DFT results

HfZn in #221 was studied in PET-OMat-S (machine-learned potential), where its polycrystalline P-wave velocity equals 3.891 km/s, its vt (polycrystal) equals 1.932 km/s and its Debye temperature from elastic wave velocities equals 246.4 K.